Simulation summary

Within HSE06, ScNiRhSi2 (I-4m2) is found to have a formation energy from the elements of -1.00 eV per atom.
Within PBEsol, Ga2AlBN4 (P3m1) is found to have a formation energy from the elements of -0.73 eV per atom.
Within MACE-MPA-0 (machine-learned potential), VRuAgZn (F-43m) is found to have a formation energy from the elements of 0.11 eV per atom.
Within PBEsol, CdZn3Se3Te (Cm) is found to have a formation energy from the elements of -0.53 eV per atom.
Within MACE-MPA-0 (machine-learned potential), BeZn5Te6 (P3m1) is found to have a formation energy from the elements of -0.46 eV per atom.
Sr2OsH6 (Fm-3m) was studied in PBEsol, where its formation energy from the elements equals -0.63 eV per atom.
Within HSE06, YSc5AlN7 (R3m) is found to have a formation energy from the elements of -1.87 eV per atom.
Within HSE06, Al4Si (I4/m) is found to have a formation energy from the elements of 0.12 eV per atom.
InSbSnS (R3m) was studied in HSE06 (remark: doubtful: it includes the strain energy of another functional's geometry), where its formation energy from the elements equals -0.22 eV per atom.
cubic spinel trigermanium tetranitride was studied in PBEsol, where its formation energy from the elements equals -0.11 eV per atom. In the lab, Ge3N4 (phase not stated) shows a formation enthalpy of -15.1 kcal/mol (298 K).
RhCu2Ga (P4/mmm) was studied in RPA@r2SCAN, where its formation energy from the elements equals -0.34 eV per atom.
Within r2SCAN+rVV10, Sc4GaAlN6 (Amm2) (remark: doubtful: it includes the strain energy of another functional's geometry) is found to have a formation energy from the elements of -1.73 eV per atom.
Pb2SnNbO6 (R3m) was studied in SOGGA, where its formation energy from the elements equals -1.73 eV per atom.
Within HSE06, LaPd4Ag2 (I4/mmm) (remark: doubtful: it includes the strain energy of another functional's geometry) is found to have a formation energy from the elements of -0.56 eV per atom.
Within HSE06, V6CN5 (P-3m1) is found to have a formation energy from the elements of -0.95 eV per atom.
Within BEEF-vdW, Li2Ga2S3Se (R3m) is found to have a formation energy from the elements of -0.53 eV per atom.